SiO2(101) surface (α-cristobalite) bearing 4.9 OH/nm² as single silanols, reaction O-Hf(NEtMe)3* + iPrOH → O-Hf(NEtMe)2(OiPr)* + HNEtMe (co-reactant's ligand exchange; following O-H* + Hf(NEtMe)4 → O-Hf(NEtMe)3* + HNEtMe; the grafted Hf is bonded to one O and one OH of the surface), cell cross-section 1.63 nm² parallel to the surface; transition-state theory on HSE06-D3(BJ)//r2SCAN+rVV10 (remark: r2SCAN+rVV10 missed its lab check on barriers; the products lie above the transition state); log k (base 10, s⁻¹) referenced to the adsorbed state, T = 100 °C: 8.9; log k (base 10, s⁻¹) referenced to the adsorbed state, T = 200 °C: 9.7; log k (base 10, s⁻¹) referenced to the adsorbed state, T = 300 °C: 10.2; log k (base 10, s⁻¹) referenced to the adsorbed state, T = 400 °C: 10.6